Ca2AgO6I (#146), platinum substitutional on silver (Pt_Ag), sublattice concentration 1/4 / WC (remark: doubtful: it includes the strain energy of another functional's geometry) / substitution energy E_sub 1.68 eV